First-principles data

DFT-LDA run on MgZn3Te4 in P3m1, no. 156 finished: volume = 28.7 Å³ per atom